When GaInN2 (P3m1) is calculated with DFT (LDA), the ΔEf is -0.39 eV per atom.
When γ-Ca₃P₂O₈ is calculated with DFT (LDA), the ΔEf is -3.30 eV per atom. Experimentally, Ca3P2O8 (β, R3c) has a formation enthalpy of -988.2 kcal/mol, or -3.296 eV/atom (single crystal, 298 K).
When AlIn₅Sb₆ (P4̄m2) is calculated with PET-MAD-S 1.6 (machine-learned potential), the ΔEf is -0.24 eV per atom.
We ran DFT (LDA) on AlW₄C₃ (P6₃/mmc) (remark: doubtful: it includes the strain energy of another functional's geometry) and found that its ΔEf is 0.11 eV per atom.
When Al₂GaAsSb₂ (Pm) is calculated with PW91, the ΔEf is -0.27 eV per atom.
When AlGaBAs₃ (P6₃mc) is calculated with PET-OMat-S (machine-learned potential) (remark: doubtful: it includes the strain energy of another functional's geometry), the ΔEf is 0.17 eV per atom.
We ran DFT (LDA) on an isolated sheet of MoZrHfSe₆ (remark: doubtful: it includes the strain energy of another functional's geometry) and found that its ΔEf is -0.89 eV per atom.
We ran vdW-DF-C09 on Ti₂Ta₅C₆Si (R3m) (remark: doubtful: it includes the strain energy of another functional's geometry) and found that its ΔEf is -0.77 eV per atom.
When GaAlPBi (P1) is calculated with PET-OMat-S (machine-learned potential), the ΔEf is -0.11 eV per atom.
When WNbSe₄ (Cmmm) is calculated with MACE-MPA-0 (machine-learned potential), the ΔEf is -0.36 eV per atom.
We ran DFT-PBE on FeTeSe (Pmn2₁) and found that its ΔEf is -0.12 eV per atom.
When Sc3B5N8 (P3m1) is calculated with PBE+D3(BJ), the ΔEf is -0.45 eV per atom.